First-principles data

- isolated neutral Re–Pb diatomic system, lowest potential curve found, separated-atom asymptote set to zero: scalar-relativistic PBE0 (remark: not checked against measurements; lacks spin-orbit coupling, which matters here) interatomic potential at 2 Å 3.024 eV, interatomic potential at 2.2 Å -0.480 eV, interatomic potential at 2.4 Å -1.766 eV
- gaseous HfMeCl, name: chloro(methyl)hafnium: binary-encounter-Bethe (BEB) theory on Hartree-Fock orbitals with an ωB97M-V threshold (remark: not checked against measurements; Hartree-Fock's electronic state may differ from DFT's) total electron-impact ionization cross section Q<sub>ion</sub>(8 eV) 0.242 Å², total electron-impact ionization cross section Q<sub>ion</sub>(10 eV) 0.974 Å², total electron-impact ionization cross section Q<sub>ion</sub>(12 eV) 1.69 Å², total electron-impact ionization cross section Q<sub>ion</sub>(15 eV) 3.21 Å², total electron-impact ionization cross section Q<sub>ion</sub>(20 eV) 6.00 Å², total electron-impact ionization cross section Q<sub>ion</sub>(30 eV) 9.18 Å²
- reactant complex of the gas-phase ligand exchange Ti(N(CH3)2)3Cp + AlH3 → TiH(N(CH3)2)2Cp + AlH2(N(CH3)2), singlet state: ωB97M-V//ωB97X-D3(BJ) (remark: not checked against measurements) enthalpy minus the summed enthalpies of the isolated reactants, all at 298 K -127.0 kJ/mol
- Σ3 (112) symmetric tilt boundary with [1-10] tilt axis in face-centered cubic copper: r2SCAN (remark: not checked against measurements) separation work 2.94 J m-2
- amorphous In-Ga-O with In:Ga = 1:1, O atom (neighbours Ga at 1.86 Å (which has 4 O), Ga at 1.90 Å (4 O), Ga at 1.92 Å (4 O); 2.61 Å from the defect) at an O vacancy (charge 0; the missing O was bonded to 2 In and 1 Ga; nearest metals In at 1.6 Å, In at 1.8 Å, Ga at 2.2 Å, Ga at 3.6 Å and Ga at 3.7 Å): HSE06 ΔSCF on r2SCAN geometries (remark: not checked against measurements; a learned potential made the glass) E<sub>B</sub>(O 1s) − ⟨E<sub>B</sub>(O 1s, defect-free film)⟩ 1.23 eV
- gas-phase dissociative electron attachment e⁻ + SiH3(vinyl) → SiH2(vinyl) + H⁻: CCSD(T)//ωB97X-D3(BJ) (remark: not checked against measurements) thermodynamic threshold energy at 0 K 3.12 eV
- amorphous oxide with a metal composition of In:Ga:Zn = 1:3:6, O atom (bonded to 2 Ga and 1 Zn; 3.16 Å from the defect) at an O vacancy holding two H (charge 0; as two H on metals; the missing O was bonded to 1 In, 1 Ga and 1 Zn; nearest metals Ga at 2.2 Å, Zn at 2.2 Å, In at 2.3 Å, Zn at 3.3 Å and Zn at 3.5 Å): r2SCAN (remark: such values missed their lab check; a learned potential made the glass) ¹⁷O C_Q 4.87 MHz, quadrupolar asymmetry parameter η<sub>Q</sub> 0.54
- (11-22)[1-100] symmetric tilt grain boundary in hcp Ti: PBEsol (remark: the same calculation in r2SCAN missed its lab check; may depend on the cell's size; the boundary is a wide layer; sensitive to the k-points) specific grain boundary energy 0.137 J m-2